DFT results

Crystal  experiment  Theory  Remark  Electron barrier [eV]  Hole barrier [eV]
InBi/CdTe(001) contact  -  r2SCAN with HSE06 band edges  this method failed its lab check  -0.33  1.58
Pb(110) contact to 1L WS2  -  r2SCAN+rVV10 with HSE06 band edges  this method failed a lab check: a barrier's change between two contacts, against spectra  0.387  1.679
Sb(0001) contact to 1L PtSe2  -  r2SCAN+rVV10 with HSE06 band edges  this method failed a lab check: a barrier's change between two contacts, against spectra  0.414  1.327
Pb/AlN(0001) contact  -  r2SCAN with HSE06 band edges  this method failed its lab check  1.95  3.65
Hf on GaN(000-1)  -  r2SCAN with HSE06 band edges  this method failed its lab check  0.18  2.97
P41212 Ti5Si4(100) on P42/mnm TiO2(110)  -  r2SCAN+rVV10 with HSE06 band edges  this method failed a lab check: a barrier's change between two metals on one substrate  0.39  2.98
Ag/CdS(000-1) contact  Ag on CdS: Schottky barrier for electrons 0.56 eV (300 K, vacuum cleaved, photoresponse)  r2SCAN with HSE06 band edges  this method failed a lab check: a barrier's change between two contacts on one III–V crystal; this method failed a lab check: a barrier's change between two nitrides or other such compounds on Si or Ge  0.26  1.91
I-42m Zr3GeO8(001) with a Fm-3m Co(100) overlayer  -  r2SCAN+rVV10 with HSE06 band edges  this method failed a lab check: a barrier's change between two metals on one substrate  1.30  4.42